Computed values

We ran LAK with a full core hole on r²SCAN geometries on an O atom (neighbours Ga at 1.80 Å (which has 4 O), Zn at 2.06 Å (4 O), In at 2.17 Å (6 O)) in underdense amorphous InGaZnO₄ of density 5.53 g/cm³ (pristine, quenched model 1, 1 eV broadening, energies calibrated against the measured ZnO peak) (remark: not checked against measurements; a learned potential made the glass) and found that its oxygen K-edge photoabsorption cross section at peak 1 of 2 is 1.03 Mb and its σ_abs at O K-edge peak 2 of 2 is 0.42 Mb.